{"formula": "the reaction NiCp(NO)(g) + 5/2 [AlH(CH3)2]2(g) → NiAl(s) + AlCp(g) + 3 Al(CH3)3(g) + HCHO(g) + 3 H2(g) + 1/2 N2(g)", "xc": "r2SCAN+rVV10//rev-vdW-DF2", "remark": "this method missed its lab check, putting depositions too far uphill", "ΔE_rxn (electronic) [eV]": 0.73, "thermodynamic driving force as ΔG of reaction at 200 °C, each gas at 1 bar [eV]": -2.92, "thermodynamic driving force as ΔG of reaction at 300 °C, each gas at 1 bar [eV]": -3.60, "thermodynamic driving force as ΔG of reaction at 400 °C, each gas at 1 bar [eV]": -4.28}
{"formula": "a-In-Ga-O (cation ratio In:Ga = 2:1)", "case": "O atom (bonded to 2 In and 1 Ga at 1.84 to 2.13 Å), quenched, defect-free, sample ID 8", "xc": "r2SCAN with semicore states", "remark": "such values missed their lab check; a learned potential made the glass", "NQCC C_Q for ¹⁷O [MHz]": 6.15}
{"formula": "hydrogen-free a-SiOC containing 9 at.% carbon (Si42C10O64 cell)", "case": "reaction Si-C + HBr → Si-Br + H-C of one molecule with one Si-C bond, one representative site: d(Si–C) = 1.85 Å, attacked Si neighbors 3 O + 1 C, leaving C neighbors 4 Si, ∠Si–C–Si = 106°, 114°, 122° from this bond", "xc": "r2SCAN on r2SCAN+rVV10 geometries", "remark": "barely checked against measurements; the glass is a bond-switching model; probably about 0.2 eV too low, to judge by coupled cluster on molecules; the highest of 3 saddles; a higher saddle may lie on the way; the search may have missed a lower form", "transition-state energy relative to the gas-phase molecule and pristine glass [eV]": 2.89, "E_TS − E(lowest state of the molecule beside the bond) [eV]": 3.03}
{"formula": "gaseous Co(CO)4", "case": "name: tetracarbonylcobalt", "xc": "binary-encounter-Bethe (BEB) theory on G0W0 levels//ωB97X-D3(BJ)", "remark": "not checked against measurements", "total cross section for ionization by electron impact at 50 eV [Å²]": 13.3, "total cross section for ionization by electron impact at 70 eV [Å²]": 15.1, "total cross section for ionization by electron impact at 100 eV [Å²]": 15.7, "total cross section for ionization by electron impact at 200 eV [Å²]": 14.0, "total cross section for ionization by electron impact at 500 eV [Å²]": 9.15, "total cross section for ionization by electron impact at 1000 eV [Å²]": 5.81}
{"formula": "amorphous multicomponent oxide with In, Ga and Zn cations in a mole ratio of 5:1:3", "case": "O atom (bonded to 2 In, 1 Ga and 1 Zn; to 1 In, 1 Ga and 1 Zn without the defect; 2.19 Å from the defect) at an O vacancy (charge +2; the missing O was bonded to 2 In and 2 Zn; nearest metals In at 2.3 Å, In at 2.5 Å, Zn at 2.5 Å, Zn at 2.7 Å and Zn at 2.8 Å)", "xc": "r2SCAN", "remark": "not checked against measurements; a learned potential made the glass; includes a lasting rearrangement of the glass; without the cell's charged background, about 0.2 eV higher per unit of positive charge; with the core hole its sign may differ", "ΔE_B(O 1s, initial state) with respect to the pristine-film O average [eV]": 0.24, "ΔE_B(O 1s, initial state) with respect to the same site in the defect-free cell [eV]": 0.68}
{"formula": "a-In-Ga-O (cation ratio In:Ga = 1:5)", "case": "O atom (bonded to 3 Ga; 3.85 Å from the defect) at interstitial H (charge -1; as a hydroxyl; nearest metals Ga at 2.5 Å, Ga at 2.5 Å, Ga at 2.6 Å, Ga at 2.6 Å and Ga at 3.0 Å)", "xc": "r2SCAN", "remark": "not checked against measurements; a learned potential made the glass; metals trap two of the electrons, and in HSE06 such forms are almost never as stable as charge +1; without the cell's charged background, about 0.2 eV higher per unit of positive charge; with the core hole its sign may differ", "ΔE_B(O 1s, initial state) with respect to the pristine-film O average [eV]": 0.37, "ΔE_B(O 1s, initial state) with respect to the same site in the defect-free cell [eV]": 0.09}
{"formula": "Si dangling bond back-bonded to two Si and one O near the HfSiO4/Si(001) interface", "case": "0.6 Å into the Si from interface 2, the lower (001) face of Si against HfSiO4, total charge 0, reaction: Si• + HCl → Si-Cl + H", "xc": "HISS", "remark": "one path at one site in one model; the released atom ends up bonded, not free; an end point may not be fully relaxed; the path dips below its end; not checked against measurements", "energy of the final state relative to the initial state [eV]": -0.24}
{"formula": "amorphous In-Ga oxide (In:Ga = 1:1)", "case": "O atom (neighbours Ga at 1.87 Å (which has 4 O), In at 2.00 Å (4 O), In at 2.25 Å (5 O); 2.16 Å from the defect) at an O vacancy (charge +2; the missing O was bonded to 3 In and 1 Ga; nearest metals In at 2.3 Å, Ga at 2.4 Å, In at 2.6 Å, In at 2.8 Å and In at 3.8 Å)", "xc": "LAK on r2SCAN geometries", "remark": "such values missed their lab check; a learned potential made the glass", "NQCC C_Q for ¹⁷O [MHz]": 6.50, "EFG tensor asymmetry": 0.28}
{"formula": "slab model of the orthorhombic Pca21 ZrO2 (011) surface (free-standing, 12 cation layers)", "case": "polarization along c, 1 OH⁻ adsorbed on the positive surface and 1 H⁺ on the negative surface per 38 Å² cell", "xc": "r2SCAN on r2SCAN+rVV10 geometries", "remark": "not checked against measurements; the bare film is only metastable", "E(products) − E(reactants) per pair of charges put on the faces when the bare slab takes up H2O [eV]": -3.642}
{"formula": "oxidation of the Ge–Si bond in Ge(OH)3-SiH3 (a cluster model of SiGe) by aqueous H2O2 in the presence of HF", "case": "nonconcerted oxidation, 3 additional explicit H₂O, 1 M preformed etchant complex", "xc": "LC-ωPBE-D3(BJ)/SMD//B3LYP-D4", "remark": "this method missed its lab check", "reactant-complex free energy at 25 °C, referenced to the free reactants [kJ/mol]": 14.1, "Gibbs activation energy ΔG‡ of TS1 measured from the separate reactants (2 H transfers with formation of the Si-F bond, 25 °C) [kJ/mol]": 46.7, "G_rel of the first intermediate (uncleaved bond) at 25 °C, referenced to the free reactants [kJ/mol]": 21.7, "ΔG(INT2) vs. separated reactants (bond broken, site left vacant, 25 °C) [kJ/mol]": 31.3, "G(Int3) − G(separated reactants), bond broken, nothing in its place, 25 °C [kJ/mol]": -0.3, "Gibbs energy of the fourth transition state relative to the separated reactants (Ge-O forms, O-O breaks and 2 H transfers, 25 °C) [kJ/mol]": 101.0}
{"formula": "pristine Mo(110)", "case": "band of the antisymmetric deformation of CH3 bonded to Si (2 modes per cell) at the reacting site before the step Cl* + SiMe3* → SiMe3Cl (earlier: SiMe3Cl dissociates at its bond to Cl), cell area 1.1 nm²", "xc": "r2SCAN+rVV10", "remark": "such values missed their lab check in r2SCAN+rVV10", "lowest harmonic frequency in the band [cm⁻¹]": 1429, "maximum harmonic wavenumber among the band's modes [cm⁻¹]": 1438}
{"formula": "hexagonal La2O3(0001) hydroxylated to 10.0 OH groups/nm²", "case": "surface O atom (bonded to O and 5 La; 3.4 Å below the adsorbate-free surface's top heavy atom) beside reacted Cl2 (split into 2 × Cl (on La)), surface coverage 0.83 nm⁻²", "xc": "r2SCAN ΔSCF on r2SCAN+rVV10 geometries", "remark": "its lab check passed, but had no case like this; one of several forms of this termination; the surface is metastable, as it has a lower form; other products may be lower; a little less sure, as it converged slowly", "O 1s core-level binding energy (CLBE, from the surface's pre-adsorption vacuum level, aligned to one measured peak) [eV]": 534.95}
{"formula": "freestanding (010)-oriented monoclinic Hf0.5Zr0.5O2 (P21/c) thin film with a thickness of 6 cation layers", "case": "plane-by-plane Hf/Zr alternation, 1 × (3 O exchanged for 2 N) per surface, cell area 27 Å²", "xc": "LDA on r2SCAN+rVV10 geometries", "remark": "not checked against measurements", "absolute vacuum-level difference between the two surfaces [eV]": 0.08}
{"formula": "tetragonal strontium titanium oxide", "sg": "I4/mcm, #140", "case": "molybdenum atom occupying a titanium lattice site, overall spin moment 0 μB when the defect charge is +2, 1 μB when it is +1", "xc": "DD-r2SCAN + one-dimensional multiphonon theory with HSE06 coupling", "remark": "the carrier changes its orbital on the way; depends on the cell's size; may include a distortion of the host itself; depends on where the coupling is taken; such values missed their lab check badly, and real capture can be far faster", "hole capture cross section by direct multiphonon emission at 300 K for the defect in charge state +1 [cm²]": 4.9e-23}
{"formula": "(100) surface of Si0.5Ge0.5 in the 2×1 reconstruction with one H at each end of every dimer", "case": "etch step (*GeH)(*Si)2SiH + Cl2(g) → (*Si)2SiHCl + *GeHCl (Cl2 breaking the Si-Ge dimer bond), reacting Si initially bonded to H (1.49 Å), Si (2.35 Å), Si (2.36 Å) and Ge (2.46 Å), breaking the 2.46 Å bond, cell area 1.22 nm²", "xc": "rev-vdW-DF2//r2SCAN+rVV10", "remark": "not checked against measurements; one random arrangement of the alloy; the molecule's second half may instead land elsewhere or escape", "product energy relative to the separated reactants [eV]": -3.03}
{"formula": "bare Co(0001) surface", "case": "S atom (bonded to 3 Co of the surface) of reacted SOCl2 (split into S (on Co), O (on Co) and 2 × Cl (on Co)), surface coverage 1.19 nm⁻²", "xc": "r2SCAN ΔSCF on r2SCAN+rVV10 geometries", "remark": "other products may be lower", "S 2p3/2 binding energy (referenced to the Fermi level, calibrated to one measured line) [eV]": 160.81}
{"formula": "gaseous BOBr", "case": "name: bromooxoboron", "xc": "binary-encounter-Bethe (BEB) theory on Hartree-Fock orbitals with an ωB97M-V threshold", "remark": "this method missed its lab check", "peak electron-impact total ionization cross section (TICS) [Å²]": 6.20}
{"formula": "silicon dangling bond back-bonded to three oxygen atoms near the interface of SiO2 with Si0.5Ge0.5(001) coherently strained to Si", "case": "3.6 Å into the amorphous SiO2 from interface 2, total charge 0, reaction: Si-H + H′2 → Si-H′ + HH′", "xc": "r2SCAN + transition-state theory with a kT/h prefactor", "remark": "one path at one site in one model; an end point may not be fully relaxed; the path dips below its end; the same calculation in HSE06 missed its lab check", "log10(k_reverse [s⁻¹]) at 125 °C, incl. ZPE": -19.9, "log10(k_reverse [s⁻¹]) at 400 °C, incl. ZPE": -6.2}
{"formula": "alpha-quartz SiO2", "sg": "P3221", "case": "N on O's site next to Zr on Si's site, in its lowest form at each charge", "xc": "DD-r2SCAN", "remark": "depends on the cell's size; not checked against measurements", "linear pressure coefficient of ε(+2/+1) − E_VBM [meV/GPa]": 62, "pressure coefficient of E_C − ε(+2/+1) [meV/GPa]": 67}
{"formula": "Al2O3 on In0.5Ga0.5As(001) (cation-term.)", "case": "Ga atom (bonded to 1 O at 1.89 Å, 1 Cl at 2.26 Å and 2 As at 2.45 to 2.53 Å; bonded to the added Cl; 0.6 Å into the In0.5Ga0.5As from the interface) at a Ga dangling bond (backed by two As and one O) with added Cl (charge 0; 0.1 Å into the In0.5Ga0.5As from the interface) in a stack", "xc": "HSE06 ΔSCF", "remark": "atoms' shifts narrowly missed their lab check; one small model of the interface; the alloy is an ordered stand-in", "Ga 2p CLS vs. the mean BE in the defect-free In0.5Ga0.5As interior [eV]": 0.57}
{"formula": "divanadium nitride", "sg": "P-31m, #162", "case": "tantalum atom occupying a vanadium lattice site", "xc": "RPBE on r2SCAN geometries", "remark": "not checked against measurements", "Ta impurity formation energy, referenced to bulk Ta and bulk V [eV]": 0.43}
{"formula": "gas-phase reaction SiCl4 + PH3 → PH2SiCl3 + HCl", "xc": "transition-state theory with Eckart tunneling on r2SCAN-D4//ωB97X-D3(BJ)", "remark": "the same calculation in ωB97M-V missed its lab check on rates", "log10 rate constant (cm3 molecule-1 s-1, 100 °C, high-P limit)": -34.5, "log10 rate constant (cm3 molecule-1 s-1, 200 °C, high-P limit)": -29.9, "log10 rate constant (cm3 molecule-1 s-1, 300 °C, high-P limit)": -26.9, "log10 rate constant (cm3 molecule-1 s-1, 400 °C, high-P limit)": -24.7}
{"formula": "hydroxylated α-Al2O3(0001), with 15.3 bridging OH per nm²", "case": "C atom (in a molecule with no bond to the surface; bonded to H, 2 C and Zr; one of 5 alike) of intact adsorbed ZrCp(NMe2)3, coverage 0.73 per nm²", "xc": "PBEsol ΔSCF on r2SCAN+rVV10 geometries", "remark": "its lab check passed, but had no case like this", "C 1s core-level binding energy (CLBE, from the surface's pre-adsorption vacuum level, aligned to one measured peak) [eV]": 288.90}
{"formula": "amorphous In-Ga-Zn oxide (In:Ga:Zn = 2:1:3)", "case": "O atom (bonded to 2 In and 1 Ga; 2.83 Å from the defect) at an O vacancy with two H 3.6 and 3.9 Å away (charge +2; as one H on metal and a hydroxyl; the missing O was bonded to 1 In and 3 Zn; the metals nearest to the vacant site are Zn at 1.7 Å, Zn at 2.2 Å, Zn at 2.2 Å, In at 2.5 Å and Zn at 3.0 Å)", "xc": "LAK on r2SCAN geometries", "remark": "such values missed their lab check; a learned potential made the glass", "NQCC C_Q for ¹⁷O [MHz]": 2.66}